Simulation summary

compound, theory, remark, log10 of the upper-bound first-order rate constant (s⁻¹) at 300 °C under 100 Pa of N₂
gas-phase reaction N2O → N2 + O, a collision-limit estimate on ωB97M(2)//PBE0-D3(BJ) with Lindemann falloff, not checked against measurements; the products need a change of spin, -5.5